Q: What does DD-RSH-CAM give for RbPrCdS3 [P63mc] (remark: 4f levels left out)?
A: The theoretical lowest direct band-to-band transition energy minus band gap in DD-RSH-CAM is 0.00 eV.

Q: What does DD-RSH-CAM with spin-orbit coupling give for orthorhombic BaS₂SeSn [Pnma]?
A: The theoretical lowest direct band-to-band transition energy minus band gap in DD-RSH-CAM is 0.45 eV.

Q: What does DD-RSH-CAM with spin-orbit coupling give for tetragonal Be₄S₅Zn [I4̄]?
A: The theoretical lowest direct band-to-band transition energy minus band gap in DD-RSH-CAM is 0.51 eV.

Task: estimate the DD-RSH-CAM with spin-orbit coupling result for monoclinic Cs₄SSe₃Te₂ [Pm].
Answer: theoretical lowest direct band-to-band transition energy minus band gap in DD-RSH-CAM 0.01 eV

Q: What does DD-RSH-CAM with spin-orbit coupling give for monoclinic O₄ScTa [P2₁/c]?
A: The theoretical lowest direct band-to-band transition energy minus band gap in DD-RSH-CAM is 0.00 eV.

Q: What does DD-RSH-CAM with spin-orbit coupling give for trigonal CaLi₂Se₂ [P3̄m1]?
A: The theoretical lowest direct band-to-band transition energy minus band gap in DD-RSH-CAM is 0.45 eV.

Task: estimate the DD-RSH-CAM with spin-orbit coupling result for orthorhombic LaMg₂N₄Nb [Pmn2₁].
Answer: theoretical lowest direct band-to-band transition energy minus band gap in DD-RSH-CAM 0.21 eV

Q: What does DD-RSH-CAM with spin-orbit coupling give for monoclinic Al₄BaO₈Pb [Pm]?
A: The theoretical lowest direct band-to-band transition energy minus band gap in DD-RSH-CAM is 0.04 eV.